Computed values

Pb3S2Se3Sn2 [R3m, No. 160] / DFT (PBEsol) / volume: 26.5 Å³ per atom
Cd4HgSSe4 [Imm2, No. 44] / DFT (PBEsol) / volume: 27.5 Å³ per atom